DFT results

Ga5P2AsSb2 (space group No. 44), (010) face, d_slab = 8.1 Å
functional: r2SCAN
CBM depth below vacuum: 4.0 eV

Cs2PbCl2At2 (space group No. 139), (100) face, d_slab = 5.7 Å
functional: HSE06
CBM depth below vacuum: 2.1 eV

SrPb2Te3 (space group P-3m1), (10-10) surface, 11.9 Å film
functional: HSE06
CBM depth below vacuum: 3.9 eV

HgS (space group No. 136), (110) face, d_slab = 12.7 Å
functional: HSEsol+SOC
CBM depth below vacuum: 5.0 eV

MgCdTe2 (space group R3m), (11-20) surface, 9.2 Å film
functional: LDA
CBM depth below vacuum: 3.8 eV

AgBiSF2 (space group No. 63), (110) face, d_slab = 11.0 Å
functional: r2SCAN
CBM depth below vacuum: 3.2 eV

Pb2TaRuO6 (space group No. 148), (11-20) face, d_slab = 5.6 Å
functional: r2SCAN
CBM depth below vacuum: 3.6 eV

BiSeBr, 2D slab
functional: PBEsol
remark: doubtful
CBM depth below vacuum: 4.6 eV

BaSrTe2 (space group P4/mmm), (110) surface, 13.6 Å film
functional: HSE06
CBM depth below vacuum: 2.4 eV

LiScI4 (space group No. 12), 2D slab, 2 ML
functional: LDA
CBM depth below vacuum: 4.9 eV

Mo2SSe2Te, 2D slab
functional: HSE06
remark: doubtful
CBM depth below vacuum: 3.5 eV

TiO2-II, (110) face, d_slab = 7.0 Å
functional: r2SCAN
CBM depth below vacuum: 4.5 eV
lab value: TiO2 (phase not stated): electron affinity 4.8 eV (single crystal, (110) face, derived from measured work function minus bulk Fermi level depth, UPS and conductivity)

Cd2HgS2Se (space group No. 36), (100) face, d_slab = 18.9 Å
functional: HISS
CBM depth below vacuum: 4.4 eV

GaSF, Va(S) (q = 0) in a sheet, 48 atoms/cell
functional: WC
remark: doubtful
CBM depth below vacuum: 4.5 eV

Ga4BAs3Sb2 (space group R3m), (11-20) surface, 8.0 Å film
functional: HISS
CBM depth below vacuum: 4.0 eV

SrCa2N2 (space group No. 164), (11-20) face, d_slab = 11.8 Å
functional: r²SCAN+rVV10
CBM depth below vacuum: 2.0 eV

In3N2P (space group No. 44), (100) face, d_slab = 5.6 Å
functional: HISS
CBM depth below vacuum: 4.1 eV

AlB5N6 (space group C2), (100) surface, 7.9 Å film
functional: TASK
CBM depth below vacuum: 3.7 eV

CsAcSSe (space group No. 160), (11-20) face, d_slab = 8.9 Å
functional: HSE06
CBM depth below vacuum: 1.6 eV

Cs2GeBr6 (space group Fm-3m), (110) surface, 15.1 Å film
functional: PBEsol+D3
CBM depth below vacuum: 5.1 eV

ScCuSSe (space group C2/m), (100) surface, 12.4 Å film
functional: LDA
CBM depth below vacuum: 4.3 eV

Rb2NaRhCl6 (space group No. 164), (11-20) face, d_slab = 10.4 Å
functional: HSE06
CBM depth below vacuum: 3.8 eV

NaNiO2 (space group No. 14), (010) face, d_slab = 4.5 Å
functional: r2SCAN
CBM depth below vacuum: 4.0 eV

CdZn2SeTe2 (space group I-4m2), (100) surface, 4.3 Å film
functional: HSE06
CBM depth below vacuum: 3.1 eV